Formula	Symmetry	experiment	Method	ΔE<sub>f</sub> [eV atom⁻¹]
monoclinic O<sub>4</sub>PbW	P2/c, monoclinic	O4PbW (I41/a): formation enthalpy -1121 kJ/mol, or -1.9369 eV/atom (298 K)	HSE06	-1.86